crystal & space group & system & theory & remark & result \\
\hline
tetragonal Li$_{2}$OSeZn & P4/mmm & +2.4% uniaxial deformation along [100], cell otherwise fixed & PBE0 & doubtful: the step to a band edge, which was taken from another method's bands, may not hold here & calculated band gap 1.8 eV \\
rhombohedral LiZn & R-3m & - & DFT (LDA) & - & formation energy -0.1 eV/atom \\
rhombohedral CHfNZr & R3m & - & DFT-PBEsol & - & density of states within about 0.2 eV of the Fermi level 0.238 states/eV per atom; mean Fermi velocity 8.498 10⁵ m/s \\
NbMoAs2 & P-6m2 & +2.4% shear strain between [1-100] and [11-20] & AM05 & - & calculated band gap 0.0 eV \\
trigonal AlAsIn$_{2}$P$_{2}$ & P3m1 & - & DFT-PBE & - & calculated smallest direct gap 0.496 eV \\
rhombohedral As$_{3}$Ga$_{4}$In$_{3}$Sb$_{4}$ & R3m & - & DFT-PBE & - & lattice constant a 4.387 Å; lattice constant c 75.33 Å; density 5.297 g/cm³; mean distance to the nearest neighbour 2.633 Å; shortest distance from Ga to its first shell of neighbours 2.492 Å; longest distance from Ga to its first shell of neighbours 2.699 Å \\
trigonal ordered CdS$_{0.75}$Se$_{0.25}$ & P3m1 & - & PBE+D3(BJ) & - & calculated smallest direct gap 0.821 eV \\
SnSi2Ge3 & Imm2 & -3% uniaxial strain along [010], other dimensions held & MACE-MPA-0 (machine-learned potential) & - & energy relative to the unstrained cell 8.219 meV/atom; uniaxial stress, positive in tension -3.808 GPa \\
hexagonal AgMgY & P-62m & - & PET-MAD-S 1.6 (machine-learned potential) & - & shear modulus (Hill average) 14.82 GPa; Young's modulus (Hill average) 40.49 GPa; elastic constant C11 67.39 GPa; elastic constant C12 48.51 GPa; elastic constant C13 42.81 GPa; elastic constant C33 54.78 GPa \\
CsYCdN2 & P-4m2 & - & DFT-PBEsol & doubtful: the gap is so narrow that the bands may be inverted & hole mass (harmonic mean over directions) 1.596 m_e \\
tetragonal MnO$_{2}$ & P4$_{2}$nm & biaxially strained by +1.5% in the (001) plane & DFT-PBE & - & magnetic moment 0.0 μB/atom \\
Pr5Fe2In4 & Pbam & - & DFT-PBE & - & formation energy -0.3 eV/atom \\
rhombohedral ordered Sn$_{0.5}$Ge$_{0.5}$ & R-3m & biaxially strained by +2% in the (0001) plane & DFT-PBEsol & - & density of states within about 0.2 eV of the Fermi level 0.195 states/eV per atom; mean Fermi velocity 5.010 10⁵ m/s; energy relative to the unstrained cell 6.195 meV/atom; mean in-plane stress, positive in tension 1.732 GPa \\
Pb2SnSe3 & P-3m1 & at 4 GPa & PW91 & without LO-TO splitting & highest zone-center phonon 164 cm-1 \\
SrNi3V4O12 & P-1 & - & DFT-r2SCAN & - & largest spin moment on one atom 1.630 μB \\
willemite-II N$_{4}$Si$_{3}$ & I-43d & biaxially strained by -3% in the (110) plane & DFT-PBEsol & doubtful & hole mass (harmonic mean over directions) 1.224 m_e \\